BaPt2Al3 [Cmcm]
functional: r²SCAN
electrons per atom (filled shells, Ba 5p): 5.9
band centre from the Fermi level (filled shells, Ba 5p): -13.70 eV
electrons per atom (filled shells, Pt 5d): 9.1
band centre from the Fermi level (filled shells, Pt 5d): -4.17 eV
electrons per atom (filled shells, Al 3p): 2.4
band centre from the Fermi level (filled shells, Al 3p): -3.40 eV

Y-Rh-Cu-Ga compound Y2RhCuGa4 [Amm2, #38]
functional: r²SCAN
electrons per atom (filled shells, Ga 4s): 1.1
band centre from the Fermi level (filled shells, Ga 4s): -6.67 eV
electrons per atom (filled shells, Ga 4p): 2.3
band centre from the Fermi level (filled shells, Ga 4p): -2.90 eV

O4 Rh1 Sb1 [Imma, #74]
functional: r²SCAN
electrons per atom (filled shells, Rh 4d): 7.3
band centre from the valence band top (filled shells, Rh 4d): -2.05 eV
electrons per atom (filled shells, Sb 5s): 0.9
band centre from the valence band top (filled shells, Sb 5s): -8.71 eV
electrons per atom (filled shells, Sb 5p): 1.1
band centre from the valence band top (filled shells, Sb 5p): -5.99 eV

As1 La1 Ni1 P1 Rh1 [P4/nmm, #129]
functional: r²SCAN
electrons per atom (filled shells, La 5d): 2.3
electrons per atom (filled shells, La 4f): 0.2
band centre from the Fermi level (filled shells, La 4f): -2.27 eV
electrons per atom (filled shells, Ni 3d): 8.8
band centre from the Fermi level (filled shells, Ni 3d): -2.42 eV
electrons per atom (filled shells, Rh 4d): 8.3